First-principles data

(111) slab in vacuum with 2 cation layers cut from bulk rhombohedral HfO2 (space group R3), indexed using lattice constants 5.1 × 5.1 × 5.1 Å, uncoated, each face named for its polarity prior to relaxation by LDA on r²SCAN+rVV10 geometries (remark: not checked against measurements) -> E(parent bulk) − E(monoclinic P21/c bulk) 182.9 meV per cation
CH2CHCH* dissociation to CHCHCH* + H* over the hexagonal MoSi2(10-11) surface with Si termination by harmonic transition-state theory on rev-vdW-DF2 (remark: this method missed its lab check on barriers) -> log10 of the forward rate coefficient in s⁻¹ at 200 °C 8.3, log10 of the forward rate coefficient in s⁻¹ at 300 °C 9.0, log10 of the forward rate coefficient in s⁻¹ at 400 °C 9.6, log₁₀(k_−1/s⁻¹), reverse step, per site with θ = 1 for each reacting adsorbate, T = 300 °C 3.9